Relaxed structures from a DFT study of these cases:
- an O vacancy with added N near the interface of amorphous SiO2 on amorphous InGaZnO4
- an O vacancy near the interface of amorphous SiO2 on amorphous InGaZnO4

They can include metastable forms and reference structures, such as a clean host or a free molecule. Learned potentials proposed many of the starting structures, and made any amorphous part.

A periodic cell (Ga20In20NO149Si35Zn20, charge +4, net moment 1 μB), relaxed in r2SCAN:
245
Lattice="11 0 0 0 11 0 0 0 26.3236" pbc="T T T"
O 6.877 4.598 0.015
O 9.93 0.596 0.084
O 7.737 9.973 0.174
O 1.585 7.603 0.389
O 6.744 1.921 0.473
Ga 6.3 0.156 0.617
O 4.665 3.801 0.614
O 2.233 2.518 0.663
O 2.186 10.388 0.691
Zn 8.847 1.883 0.914
In 5.392 5.837 0.945
O 6.546 7.575 1.133
O 10.093 9.139 1.06
O 9.408 6.109 1.238
In 8.491 7.928 1.713
Ga 0.94 8.852 1.715
O 1.168 5.028 1.782
Zn 3.017 3.992 1.871
In 2.087 1.004 2.027
N 10.797 3.384 2.088
O 5.95 10.831 2.384
Ga 10.669 5.824 2.574
O 4.238 5.533 2.701
Zn 4.545 9.471 2.687
O 0.306 2.647 2.849
O 2.544 8.624 2.825
O 8.825 1.254 2.871
O 0.722 10.585 2.938
O 10.959 7.628 3.008
O 6.07 3.128 3.211
O 2.985 2.608 3.307
O 3.492 0.02 3.386
Zn 7.602 10.677 3.461
Zn 3.337 7.036 3.64
O 8.163 8.837 3.551
In 5.008 1.434 3.818
Ga 5.527 4.74 3.871
Zn 7.773 2.495 4.042
O 6.974 5.859 3.965
Ga 2.1 10.002 4.12
O 10.015 5.273 4.236
O 4.909 8.307 4.212
In 10.404 0.634 4.306
Zn 6.694 7.684 4.631
In 9.881 8.139 4.742
O 6.784 0.826 4.803
Ga 2.475 2.383 5.093
O 2.287 6.355 5.098
O 1.436 0.849 5.216
Zn 0.612 5.29 5.251
O 4.676 4.684 5.516
O 10.622 9.889 5.516
O 9.525 2.014 5.553
In 8.278 5.3 5.56
O 2.447 9.215 5.738
O 4.127 1.842 5.762
O 7.204 3.503 5.79
O 8.293 7.451 5.91
O 1.709 3.822 5.969
Zn 4.533 8.877 6.053
O 0.01 7.009 6.323
Ga 3.107 5.129 6.401
Ga 1.718 7.713 6.61
In 7.696 1.332 6.656
Ga 5.561 3.644 6.809
O 5.89 7.705 6.832
O 7.954 10.271 6.832
In 1.532 10.743 7.106
Zn 10.476 2.494 7.205
Zn 9.803 9.978 7.35
Ga 7.424 8.618 7.424
Ga 4.4 0.959 7.465
O 9.047 5.221 7.536
O 4.367 10.144 7.462
O 2.775 6.539 7.561
O 5.918 1.972 7.705
O 10.757 0.575 7.918
O 3.753 3.96 7.855
Ga 10.02 6.767 7.916
O 2.64 1.239 8.081
O 6.265 4.859 8.122
O 1.293 8.903 8.139
O 8.707 2.49 8.173
O 9.191 8.356 8.403
Ga 2.355 2.988 8.591
Zn 5.779 6.782 8.617
O 0.553 3.341 8.673
Ga 7.902 4.078 8.704
O 0.255 6.17 9.15
O 6.698 8.666 9.221
Zn 9.536 1.071 9.407
In 4.71 9.508 9.516
In 2.284 6.757 9.567
O 7.832 0.205 9.745
O 4.824 0.566 9.714
Zn 4.964 4.197 9.692
O 4.239 7.554 9.656
Ga 10.773 4.523 9.883
Ga 6.442 1.325 10.012
Zn 0.978 9.412 10.036
O 6.701 3.169 10.097
O 8.934 4.643 10.216
O 3.199 2.888 10.273
In 8.373 9.237 10.447
O 3.611 5.407 10.634
O 6.331 6.117 10.585
O 10.374 10.314 10.595
O 2.798 9.942 10.739
In 3.102 0.943 10.941
O 9.731 2.066 11.12
O 1.433 7.851 11.179
Ga 7.963 5.84 11.335
Ga 4.798 6.687 11.442
O 0.66 4.763 11.475
Zn 2.574 4.114 11.615
O 9.089 7.258 11.568
Ga 10.678 0.682 11.872
In 8.023 2.874 11.928
O 6.367 1.429 11.972
O 1.353 1.388 12.05
O 4.793 8.421 12.169
In 0.182 6.777 12.408
O 7.551 9.46 12.408
O 7.561 4.704 12.734
In 2.775 8.85 12.793
O 3.855 0.808 12.915
O 4.573 5.726 13.171
Si 5.395 1.217 13.306
Zn 0.456 3.954 13.301
Zn 7.977 0.101 13.424
Zn 8.566 8.074 13.367
O 9.969 10.851 13.367
O 2.425 4.222 13.53
O 2.188 6.88 13.52
Ga 5.783 9.097 13.629
O 10.283 5.451 13.743
O 10.459 8.284 13.724
O 8.37 1.987 13.864
O 1.399 10.113 13.879
Si 3.126 5.643 14.007
O 6.099 10.916 14
In 1.974 1.259 14.061
In 6.009 4.414 14.121
O 10.982 2.385 14.186
O 5.35 2.553 14.155
Si 10.84 9.759 14.24
O 6.941 7.844 14.447
O 4.089 9.123 14.611
Si 9.529 2.41 14.949
Si 9.807 5.368 15.306
O 9.124 3.903 15.451
O 3.506 5.603 15.564
O 6.411 5.473 15.707
O 8.797 6.583 15.664
O 2.472 1.92 15.838
Si 7.183 6.853 15.771
O 10.328 9.927 15.753
O 9.641 1.423 16.203
O 0.153 5.413 16.177
Si 4.034 9.584 16.199
O 5.332 10.492 16.441
O 2.716 10.44 16.585
O 7.88 10.607 16.636
Si 9.465 10.904 16.733
O 4.529 3.651 17.004
Si 2.55 0.982 17.145
Si 3.704 5.034 17.084
O 6.688 7.58 17.111
O 4.153 8.322 17.179
Si 6.501 0.093 17.353
O 6.329 1.709 17.412
O 2.213 4.827 17.699
Si 0.685 5.369 17.7
O 1.207 1.123 18.017
Si 5.011 2.47 17.996
O 4.609 6 18.024
Si 5.288 7.462 17.954
O 3.802 1.392 18.091
O 0.652 6.899 18.234
O 10.009 10.715 18.224
O 10.692 4.448 18.594
O 6.411 10.532 18.86
Si 0.011 0.721 19.013
O 10.103 2.002 19.395
O 5.716 8.034 19.412
O 5.357 3.066 19.466
Si 1.142 7.338 19.701
O 2.627 7.995 19.664
Si 10.385 3.506 19.879
Si 5.827 9.56 19.993
O 0.615 0.018 20.321
O 3.125 4.1 20.39
O 0.146 8.412 20.383
O 4.304 9.891 20.451
O 1.216 5.997 20.6
Si 4.678 3.827 20.706
O 0.677 3.451 20.846
O 9.15 4.05 20.8
Si 3.316 8.716 20.949
O 5.341 5.287 20.977
Si 1.774 4.582 21.107
Si 0.639 9.705 21.243
O 6.723 9.732 21.316
O 4.061 7.565 21.829
O 2.13 9.401 21.809
O 4.782 2.966 22.085
Si 5.081 6.362 22.146
Si 8.729 3.89 22.347
O 7.349 3.09 22.489
O 6.519 6.947 22.541
O 10.698 9.947 22.512
O 2.001 4.757 22.694
O 8.941 7.992 22.776
Si 6.681 10.354 22.814
O 6.007 0.821 22.905
Si 5.981 2.417 23.018
O 8.555 5.345 23.113
O 9.87 3.155 23.229
O 8.24 10.548 23.231
Si 7.933 6.844 23.26
Si 9.42 9.456 23.308
O 4.464 5.562 23.457
O 5.932 9.368 23.833
Si 3.004 5.023 23.889
O 5.743 2.858 24.577
Si 10.451 3.318 24.722
O 0.74 2.372 24.841
O 3.007 3.68 24.79
O 2.358 6.259 24.806
O 7.724 6.974 24.898
O 2.908 9.087 24.905
O 9.799 9.324 24.878
O 2.997 0.92 25.023
O 10.766 4.934 25.027
Si 2.265 2.351 25.362
Si 2.814 7.629 25.616
In 6.172 8.43 25.554
In 8.735 5.282 25.747
Si 3.212 10.467 25.739
O 9.234 3.174 25.823
Si 5.97 3.234 26.127
O 4.328 7.292 26.131
Si 9.434 10.123 26.225
Zn 0.908 5.743 26.289
O 4.788 10.32 26.264

A periodic cell (Ga20In20NO149Si35Zn20, charge +5), relaxed in r2SCAN:
245
Lattice="11 0 0 0 11 0 0 0 26.3236" pbc="T T T"
O 10.069 0.572 0.079
O 7.877 9.934 0.237
O 1.536 7.747 0.283
O 6.948 1.94 0.497
O 4.771 3.672 0.633
Ga 6.477 0.182 0.67
O 2.223 2.648 0.759
Zn 9.017 1.886 0.949
In 5.361 5.833 0.884
O 3.047 10.577 0.948
O 6.498 7.573 1.021
O 9.325 6.205 1.099
O 10.135 9.106 1.118
In 8.374 8.025 1.655
Ga 0.771 8.626 1.903
Zn 3.361 3.786 1.975
In 2.117 1.031 2.077
O 10.022 3.524 2.159
N 0.232 3.381 2.372
O 5.875 10.816 2.352
O 0.826 4.508 2.516
Ga 10.178 5.706 2.632
Zn 4.319 9.562 2.585
O 4.207 5.504 2.65
O 8.76 1.132 2.902
O 2.33 8.597 2.902
O 0.698 10.689 2.889
O 10.797 7.431 3.045
O 5.969 3.074 3.242
O 2.939 2.544 3.403
Zn 7.495 10.613 3.517
O 8.071 8.778 3.551
O 3.432 10.979 3.622
Zn 3.307 7.041 3.695
In 4.949 1.378 3.949
Ga 5.487 4.713 3.893
Zn 7.716 2.44 4.046
O 6.9 5.856 3.979
O 4.793 8.336 4.117
Ga 1.934 10.045 4.221
In 10.329 0.61 4.313
O 9.79 5.26 4.367
Zn 6.549 7.675 4.644
In 9.745 8.065 4.785
O 6.731 0.782 4.853
O 2.188 6.306 5.071
Ga 2.417 2.337 5.199
Zn 0.499 5.274 5.237
O 1.383 0.798 5.314
O 10.618 9.809 5.39
O 9.493 2.023 5.544
O 4.601 4.696 5.514
In 8.096 5.29 5.685
O 7.099 3.455 5.783
O 2.366 9.147 5.763
O 4.096 1.902 5.888
O 1.601 3.797 5.976
O 8.159 7.439 5.955
Zn 4.403 8.917 6.014
O 10.91 6.975 6.342
Ga 3.014 5.107 6.389
Ga 1.612 7.679 6.624
In 7.685 1.323 6.694
Ga 5.451 3.596 6.817
O 5.787 7.799 6.776
O 8.002 10.259 6.769
Zn 10.48 2.47 7.209
In 1.633 10.704 7.236
Zn 9.854 9.942 7.307
Ga 7.378 8.649 7.4
O 4.131 10.162 7.48
Ga 4.374 0.967 7.613
O 8.962 5.236 7.601
O 2.674 6.506 7.553
O 5.915 1.953 7.755
O 10.769 0.546 7.892
O 3.695 3.972 7.855
Ga 9.96 6.76 7.974
O 6.216 4.854 8.087
O 2.607 1.277 8.2
O 8.703 2.496 8.174
O 1.188 8.86 8.164
O 9.155 8.374 8.402
Zn 5.723 6.782 8.555
Ga 2.32 3.033 8.662
O 0.517 3.341 8.712
Ga 7.855 4.063 8.737
O 0.2 6.161 9.189
O 6.644 8.665 9.178
Zn 9.536 1.043 9.398
In 4.652 9.484 9.542
In 2.236 6.745 9.572
O 4.199 7.528 9.606
O 7.803 0.194 9.668
O 4.814 0.551 9.697
Zn 4.954 4.228 9.723
Ga 10.73 4.508 9.928
Ga 6.437 1.328 9.999
O 6.672 3.178 10.098
Zn 0.919 9.397 10.072
O 3.222 2.909 10.311
O 8.896 4.622 10.257
In 8.334 9.24 10.422
O 3.571 5.419 10.644
O 6.297 6.106 10.563
O 10.334 10.33 10.602
O 2.76 9.945 10.705
In 3.064 0.947 10.921
O 9.688 2.053 11.112
O 1.417 7.848 11.193
Ga 7.925 5.848 11.343
Ga 4.772 6.688 11.43
O 0.649 4.762 11.498
O 9.061 7.263 11.555
Zn 2.568 4.119 11.652
Ga 10.648 0.696 11.89
O 6.364 1.421 11.947
In 8.007 2.888 11.948
O 1.33 1.395 12.041
O 4.775 8.443 12.11
In 0.164 6.777 12.421
O 7.527 9.473 12.389
O 7.524 4.715 12.743
In 2.762 8.85 12.794
O 3.839 0.791 12.885
O 4.556 5.752 13.17
Si 5.376 1.216 13.273
Zn 0.455 3.97 13.337
Zn 8.554 8.089 13.349
O 9.946 10.854 13.382
Zn 7.964 0.107 13.454
O 2.169 6.894 13.539
O 2.419 4.238 13.559
Ga 5.783 9.101 13.584
O 10.441 8.294 13.724
O 10.274 5.46 13.759
O 8.351 2.001 13.883
O 1.387 10.121 13.853
Si 3.117 5.664 14.021
O 6.08 10.923 13.979
In 1.967 1.261 14.052
O 5.311 2.563 14.104
In 5.976 4.421 14.133
O 10.964 2.381 14.169
Si 10.835 9.764 14.243
O 6.929 7.839 14.416
O 4.094 9.108 14.575
Si 9.524 2.422 14.958
Si 9.804 5.385 15.325
O 9.136 3.914 15.472
O 3.521 5.613 15.571
O 6.412 5.479 15.708
O 8.791 6.601 15.666
O 2.442 1.929 15.834
Si 7.178 6.864 15.753
O 10.37 9.943 15.768
O 9.659 1.439 16.212
O 0.151 5.446 16.196
Si 4.041 9.576 16.163
O 5.346 10.473 16.403
O 2.727 10.442 16.532
O 7.9 10.612 16.572
Si 9.481 10.916 16.729
O 4.542 3.657 17.013
Si 2.554 0.97 17.125
Si 3.717 5.04 17.091
O 6.683 7.603 17.087
O 4.147 8.319 17.151
Si 6.519 0.093 17.293
O 6.337 1.707 17.352
O 2.227 4.828 17.703
Si 0.708 5.396 17.71
Si 5.289 7.476 17.933
O 1.229 1.072 18.028
Si 5.027 2.452 17.975
O 4.617 6.012 18.03
O 3.818 1.373 18.056
O 0.711 6.926 18.249
O 9.986 10.737 18.236
O 10.714 4.494 18.623
O 6.451 10.542 18.803
Si 0.019 0.715 19.021
O 10.16 2.028 19.404
O 5.729 8.055 19.388
O 5.385 3 19.464
O 2.684 8.106 19.631
Si 1.241 7.364 19.699
Si 10.398 3.536 19.888
Si 5.907 9.579 19.957
O 0.592 0.008 20.343
O 3.118 3.915 20.408
O 0.22 8.38 20.439
O 4.416 9.936 20.504
O 1.424 6.02 20.58
Si 4.687 3.732 20.71
O 9.126 4.043 20.788
O 0.642 3.536 20.916
Si 3.386 8.774 20.938
O 5.265 5.229 20.954
Si 1.838 4.571 21.114
O 6.886 9.76 21.227
Si 0.69 9.701 21.265
O 4.1 7.574 21.783
O 2.201 9.45 21.813
O 4.852 2.901 22.105
Si 5.126 6.373 22.07
Si 8.752 3.84 22.335
O 6.626 6.896 22.304
O 7.424 2.97 22.515
O 10.763 9.911 22.56
O 2.11 4.769 22.704
O 9.062 7.904 22.794
Si 6.744 10.267 22.758
O 6.06 0.723 22.932
Si 6.04 2.322 23.029
O 8.523 5.277 23.136
O 9.944 3.158 23.2
Si 7.945 6.813 23.177
Si 9.494 9.378 23.342
O 8.271 10.421 23.325
O 4.562 5.666 23.474
O 5.965 9.155 23.616
Si 3.068 5.213 23.882
O 5.807 2.771 24.594
O 2.372 6.612 24.557
Si 10.528 3.395 24.675
O 0.877 2.552 24.841
O 7.665 6.969 24.801
O 10.711 5.063 24.898
O 9.911 9.231 24.924
O 3.031 4.004 24.973
O 3.004 9.353 24.988
O 3.145 1.162 25.117
Si 2.369 2.578 25.451
In 6.181 8.47 25.456
In 8.665 5.27 25.637
Zn 0.59 6.481 25.557
Si 2.86 7.849 25.57
Si 3.572 10.709 25.741
O 9.361 3.222 25.809
O 5.203 10.507 25.857
Si 6.078 3.168 26.127
O 4.29 7.364 26.137
Si 9.554 10.101 26.245
O 6.869 4.605 26.302

A periodic cell (Ga20In20NO149Si35Zn20, charge +4, net moment 1 μB), relaxed in r2SCAN:
245
Lattice="11 0 0 0 11 0 0 0 26.3236" pbc="T T T"
O 6.9 4.615 0.029
O 10.06 0.627 0.131
O 7.862 9.979 0.231
O 1.554 7.706 0.374
O 6.936 1.972 0.533
Ga 6.482 0.216 0.692
O 2.205 2.654 0.735
O 4.757 3.728 0.658
In 5.392 5.848 0.93
O 9.571 6.184 0.928
Zn 9.097 2.013 1.007
O 6.625 7.524 1.035
O 3.019 10.591 0.992
O 10.148 9.15 1.098
In 8.525 7.931 1.666
Ga 0.767 8.64 1.922
Zn 3.232 3.861 1.959
In 2.056 1.077 2.088
O 9.979 3.533 2.196
O 5.858 10.828 2.365
N 0.207 3.219 2.647
Ga 10.256 5.531 2.552
Zn 4.279 9.594 2.586
O 4.186 5.516 2.666
O 0.881 4.437 2.751
O 8.748 1.087 2.912
O 10.736 7.391 2.938
O 0.694 10.681 2.889
O 2.307 8.596 2.95
O 5.996 3.077 3.242
O 2.996 2.539 3.39
O 8.088 8.739 3.525
Zn 7.496 10.575 3.512
Zn 3.314 7.05 3.695
O 3.412 10.987 3.656
In 4.957 1.376 3.911
Ga 5.465 4.698 3.886
Zn 7.73 2.429 4.008
O 6.874 5.847 3.97
O 4.801 8.35 4.105
Ga 1.917 10.051 4.241
In 10.328 0.618 4.288
O 9.763 5.415 4.36
Zn 6.571 7.687 4.581
In 9.773 7.961 4.75
O 6.726 0.772 4.841
Zn 0.554 5.19 5.039
O 2.194 6.306 5.071
Ga 2.422 2.312 5.168
O 1.377 0.782 5.332
O 10.59 9.772 5.342
O 4.594 4.682 5.514
O 9.493 2.009 5.552
In 8.087 5.292 5.67
O 7.1 3.447 5.795
O 2.359 9.139 5.782
O 4.104 1.9 5.883
O 8.143 7.448 5.948
O 1.607 3.774 5.95
Zn 4.409 8.917 5.995
O 10.921 6.977 6.346
Ga 3.001 5.077 6.383
Ga 1.628 7.634 6.599
In 7.675 1.335 6.667
Ga 5.445 3.581 6.806
O 5.767 7.789 6.784
O 7.962 10.27 6.788
Zn 10.482 2.449 7.198
Zn 9.825 9.939 7.222
In 1.631 10.664 7.255
Ga 7.371 8.633 7.377
O 2.698 6.477 7.546
O 4.15 10.16 7.47
Ga 4.367 0.966 7.583
O 8.931 5.252 7.605
O 5.912 1.941 7.77
O 10.763 0.508 7.885
O 3.687 3.941 7.853
Ga 9.965 6.762 7.954
O 6.194 4.842 8.089
O 2.604 1.248 8.212
O 8.701 2.491 8.174
O 1.274 8.806 8.212
O 9.168 8.384 8.388
Zn 5.704 6.774 8.532
Ga 2.312 3.009 8.658
O 0.51 3.321 8.705
Ga 7.848 4.063 8.722
O 0.192 6.155 9.187
O 6.651 8.656 9.169
Zn 9.534 1.032 9.381
In 2.223 6.785 9.541
In 4.665 9.486 9.516
O 4.199 7.536 9.611
O 7.804 0.199 9.694
O 4.813 0.542 9.711
Zn 4.933 4.225 9.699
Ga 10.726 4.501 9.912
Ga 6.431 1.335 9.976
O 6.666 3.182 10.095
Zn 0.922 9.401 10.078
O 3.213 2.905 10.312
O 8.891 4.609 10.255
In 8.339 9.234 10.392
O 3.556 5.428 10.625
O 6.294 6.106 10.558
O 10.336 10.323 10.604
O 2.765 9.94 10.729
In 3.072 0.942 10.923
O 9.698 2.05 11.101
O 1.414 7.847 11.2
Ga 7.922 5.846 11.328
Ga 4.763 6.688 11.41
O 0.635 4.752 11.491
O 9.063 7.256 11.549
Zn 2.56 4.133 11.635
Ga 10.65 0.692 11.879
O 6.363 1.431 11.948
In 8.01 2.892 11.919
O 1.332 1.388 12.041
O 4.774 8.429 12.123
In 0.157 6.771 12.409
O 7.526 9.47 12.369
O 7.533 4.715 12.735
In 2.759 8.845 12.787
O 3.842 0.811 12.894
O 4.55 5.741 13.159
Si 5.383 1.224 13.277
Zn 0.448 3.96 13.316
Zn 8.553 8.095 13.329
Zn 7.962 0.114 13.405
O 9.948 10.855 13.377
O 2.414 4.233 13.549
O 2.167 6.89 13.543
Ga 5.784 9.102 13.577
O 10.438 8.292 13.718
O 10.275 5.456 13.755
O 8.36 2.004 13.862
O 1.386 10.118 13.862
In 1.969 1.261 14.049
Si 3.114 5.657 14.014
O 6.087 10.922 13.971
O 5.333 2.558 14.13
In 5.98 4.425 14.112
O 10.972 2.381 14.174
Si 10.832 9.763 14.238
O 6.937 7.849 14.417
O 4.095 9.12 14.576
Si 9.524 2.42 14.945
Si 9.806 5.382 15.318
O 9.137 3.911 15.467
O 3.519 5.607 15.566
O 6.405 5.485 15.692
O 8.792 6.593 15.666
Si 7.179 6.865 15.746
O 2.454 1.93 15.83
O 10.357 9.939 15.762
O 9.652 1.438 16.202
O 0.154 5.448 16.189
Si 4.044 9.588 16.161
O 5.34 10.499 16.405
O 2.726 10.445 16.541
O 7.893 10.618 16.581
Si 9.475 10.918 16.722
O 4.539 3.664 17.029
Si 2.556 0.977 17.125
Si 3.717 5.049 17.09
O 6.691 7.601 17.085
O 4.16 8.333 17.15
Si 6.515 0.107 17.301
O 6.336 1.721 17.374
O 2.226 4.844 17.705
Si 0.705 5.406 17.704
Si 5.296 7.485 17.933
O 1.226 1.086 18.019
Si 5.022 2.462 17.994
O 4.617 6.025 18.024
O 3.814 1.381 18.065
O 0.701 6.938 18.24
O 9.988 10.743 18.228
O 10.708 4.501 18.61
O 6.45 10.55 18.808
Si 0.017 0.724 19.013
O 10.157 2.037 19.392
O 5.735 8.066 19.387
O 5.373 3.008 19.485
O 2.68 8.105 19.625
Si 1.234 7.372 19.692
Si 10.389 3.547 19.877
Si 5.897 9.591 19.961
O 0.591 0.016 20.333
O 3.105 3.912 20.428
O 0.216 8.392 20.431
O 4.396 9.948 20.476
O 1.414 6.024 20.561
Si 4.675 3.744 20.732
O 9.104 4.052 20.758
O 0.631 3.551 20.907
Si 3.38 8.782 20.93
O 5.24 5.248 20.958
Si 1.826 4.583 21.124
O 6.851 9.783 21.243
Si 0.687 9.712 21.261
O 4.102 7.598 21.786
O 2.199 9.462 21.802
O 4.853 2.925 22.129
Si 5.108 6.383 22.088
Si 8.756 3.866 22.318
O 6.612 6.9 22.308
O 7.42 3.011 22.535
O 10.774 9.927 22.559
O 2.091 4.809 22.706
O 9.026 7.969 22.793
Si 6.755 10.306 22.776
O 6.051 0.754 22.957
Si 6.042 2.356 23.063
O 9.97 3.181 23.139
O 8.55 5.319 23.102
Si 7.939 6.848 23.173
Si 9.488 9.436 23.342
O 8.298 10.514 23.264
O 4.534 5.677 23.48
O 6.046 9.177 23.667
Si 3.045 5.205 23.91
O 5.814 2.809 24.624
Si 10.544 3.385 24.629
O 2.373 6.549 24.67
O 0.869 2.498 24.801
O 7.668 6.963 24.796
O 3.041 3.937 24.927
O 10.784 5.031 24.864
O 9.877 9.32 24.922
O 3.13 1.117 25.127
O 2.982 9.313 25.051
Si 2.353 2.539 25.432
In 6.239 8.496 25.521
In 8.673 5.236 25.564
Si 2.858 7.804 25.639
O 9.325 3.202 25.703
Si 3.555 10.679 25.785
Zn 0.515 6.366 25.852
O 5.187 10.492 25.907
Si 6.072 3.199 26.169
O 4.319 7.392 26.213
Si 9.532 10.166 26.263

A periodic cell (Ga20In20NO149Si35Zn20, charge +5), relaxed in HSE06:
245
Lattice="11 0 0 0 11 0 0 0 26.3236" pbc="T T T"
O 10.049 0.558 0.065
O 7.867 9.932 0.239
O 1.526 7.742 0.257
O 6.926 1.939 0.485
Ga 6.455 0.181 0.646
O 4.766 3.689 0.611
O 2.233 2.635 0.74
Zn 9.007 1.882 0.929
In 5.356 5.832 0.881
O 3.032 10.585 0.928
O 6.49 7.569 0.993
O 9.251 6.208 1.145
O 10.125 9.098 1.116
In 8.345 8.042 1.659
Ga 0.761 8.593 1.885
Zn 3.37 3.779 1.964
In 2.115 1.032 2.058
O 10.021 3.541 2.145
N 0.225 3.421 2.33
O 5.874 10.821 2.331
O 0.798 4.538 2.476
O 4.221 5.505 2.648
Ga 10.148 5.715 2.644
Zn 4.331 9.573 2.592
O 8.765 1.142 2.903
O 2.308 8.606 2.891
O 0.698 10.726 2.898
O 10.783 7.432 3.051
O 5.947 3.076 3.253
O 2.916 2.542 3.383
O 8.066 8.79 3.543
Zn 7.492 10.637 3.492
O 3.431 10.992 3.602
Zn 3.301 7.05 3.692
Ga 5.484 4.715 3.91
In 4.94 1.385 3.953
Zn 7.708 2.445 4.048
O 6.891 5.858 4.001
O 4.787 8.343 4.12
Ga 1.937 10.058 4.2
In 10.328 0.629 4.31
O 9.793 5.255 4.377
Zn 6.546 7.676 4.656
O 6.72 0.793 4.843
In 9.738 8.092 4.781
O 2.2 6.336 5.09
Ga 2.404 2.353 5.18
Zn 0.509 5.311 5.234
O 1.363 0.823 5.304
O 10.577 9.837 5.392
O 9.466 2.014 5.543
O 4.591 4.696 5.526
In 8.106 5.307 5.684
O 7.094 3.486 5.782
O 2.35 9.182 5.76
O 4.069 1.888 5.86
O 8.17 7.454 5.948
O 1.609 3.822 5.953
Zn 4.406 8.922 6.016
O 10.912 7.009 6.34
Ga 3.006 5.117 6.402
Ga 1.613 7.708 6.638
In 7.659 1.335 6.684
Ga 5.457 3.622 6.826
O 5.798 7.799 6.785
O 7.962 10.283 6.802
Zn 10.446 2.469 7.216
In 1.577 10.733 7.207
Zn 9.816 9.957 7.307
Ga 7.368 8.661 7.413
O 4.184 10.167 7.476
Ga 4.359 0.974 7.578
O 8.945 5.254 7.603
O 2.665 6.522 7.564
O 5.888 1.967 7.725
O 10.738 0.555 7.898
O 3.676 3.967 7.858
Ga 9.956 6.772 7.965
O 6.207 4.854 8.112
O 2.596 1.266 8.16
O 8.674 2.494 8.17
O 1.196 8.903 8.155
O 9.139 8.375 8.403
Zn 5.73 6.794 8.58
Ga 2.309 3.01 8.659
O 0.513 3.351 8.703
Ga 7.847 4.061 8.743
O 0.208 6.173 9.172
O 6.638 8.678 9.19
Zn 9.513 1.05 9.412
In 4.64 9.495 9.51
In 2.25 6.736 9.582
O 4.198 7.542 9.63
O 7.793 0.192 9.707
O 4.804 0.555 9.706
Zn 4.947 4.204 9.718
Ga 10.736 4.529 9.914
Ga 6.423 1.317 10.03
O 6.67 3.162 10.101
Zn 0.934 9.392 10.081
O 8.903 4.616 10.245
O 3.186 2.885 10.312
In 8.323 9.245 10.434
O 3.588 5.413 10.637
O 6.313 6.121 10.578
O 10.332 10.311 10.608
O 2.777 9.942 10.735
In 3.082 0.937 10.961
O 9.681 2.027 11.135
O 1.425 7.831 11.195
Ga 7.937 5.828 11.343
Ga 4.783 6.683 11.435
O 0.644 4.768 11.491
Zn 2.561 4.128 11.639
O 9.068 7.239 11.569
Ga 10.648 0.667 11.895
O 6.358 1.435 11.967
In 8.011 2.862 11.964
O 1.334 1.344 12.063
O 4.771 8.411 12.156
In 0.167 6.773 12.424
O 7.542 9.459 12.399
O 7.526 4.686 12.729
In 2.77 8.828 12.812
O 3.846 0.837 12.918
O 4.564 5.725 13.169
Si 5.389 1.221 13.302
Zn 0.472 3.973 13.351
Zn 8.564 8.074 13.352
O 9.964 10.83 13.396
Zn 7.976 0.087 13.482
O 2.187 6.881 13.536
O 2.429 4.236 13.551
Ga 5.787 9.084 13.605
O 10.453 8.278 13.733
O 10.293 5.455 13.77
O 8.38 1.982 13.89
O 1.399 10.092 13.878
Si 3.129 5.652 14.021
O 6.084 10.909 13.971
In 1.954 1.229 14.069
O 5.375 2.553 14.15
In 5.989 4.421 14.127
O 10.983 2.375 14.171
Si 10.846 9.742 14.259
O 6.945 7.837 14.438
O 4.104 9.112 14.594
Si 9.548 2.407 14.961
Si 9.821 5.372 15.331
O 9.164 3.899 15.475
O 3.528 5.603 15.57
O 6.427 5.473 15.696
O 8.805 6.581 15.668
O 2.424 1.882 15.85
Si 7.197 6.85 15.761
O 10.368 9.922 15.779
O 9.691 1.424 16.212
O 0.162 5.446 16.203
Si 4.064 9.572 16.179
O 5.36 10.483 16.409
O 2.746 10.415 16.57
O 7.91 10.629 16.578
Si 9.493 10.909 16.736
O 4.532 3.653 17.025
Si 2.562 0.943 17.147
Si 3.726 5.044 17.092
O 6.721 7.576 17.104
O 4.194 8.314 17.157
Si 6.529 0.102 17.302
O 6.34 1.712 17.371
O 2.236 4.854 17.71
Si 0.714 5.404 17.715
Si 5.324 7.463 17.939
Si 5.025 2.451 17.981
O 4.637 6.008 18.023
O 1.252 1.034 18.068
O 3.826 1.368 18.063
O 9.994 10.728 18.242
O 0.701 6.931 18.256
O 10.725 4.494 18.619
O 6.469 10.536 18.802
Si 0.02 0.703 19.036
O 10.17 2.028 19.388
O 5.757 8.049 19.39
O 5.379 3.001 19.467
O 2.684 8.102 19.627
Si 1.242 7.364 19.702
Si 10.402 3.532 19.875
Si 5.925 9.573 19.952
O 0.553 0.008 20.379
O 3.119 3.912 20.431
O 0.232 8.378 20.453
O 4.431 9.926 20.483
O 1.427 6.017 20.571
Si 4.688 3.729 20.714
O 9.127 4.032 20.767
O 0.64 3.536 20.907
O 5.266 5.226 20.948
Si 3.398 8.773 20.921
Si 1.831 4.569 21.113
O 6.896 9.768 21.221
Si 0.703 9.695 21.279
O 4.107 7.575 21.769
O 2.224 9.462 21.796
O 4.864 2.895 22.101
Si 5.123 6.37 22.058
Si 8.756 3.846 22.316
O 6.616 6.893 22.313
O 7.431 2.977 22.504
O 10.809 9.866 22.602
O 2.082 4.781 22.704
Si 6.778 10.281 22.748
O 9.051 7.907 22.792
O 6.088 0.729 22.93
Si 6.055 2.326 23.021
O 8.532 5.285 23.093
O 9.944 3.169 23.188
Si 7.945 6.804 23.168
Si 9.503 9.371 23.34
O 8.312 10.444 23.286
O 4.546 5.659 23.451
O 6.024 9.17 23.622
Si 3.062 5.204 23.867
O 2.38 6.614 24.541
O 5.818 2.779 24.582
Si 10.506 3.411 24.666
O 0.856 2.575 24.847
O 7.667 6.946 24.79
O 3.025 3.991 24.948
O 10.669 5.077 24.913
O 9.886 9.209 24.928
O 2.999 9.343 24.979
O 3.118 1.152 25.091
Si 2.355 2.572 25.434
Zn 0.578 6.54 25.425
In 6.178 8.454 25.442
Si 2.86 7.845 25.567
In 8.655 5.277 25.671
Si 3.554 10.707 25.726
O 9.34 3.229 25.794
O 5.183 10.499 25.843
Si 6.072 3.175 26.115
O 4.285 7.353 26.127
Si 9.539 10.089 26.244
O 6.859 4.607 26.304
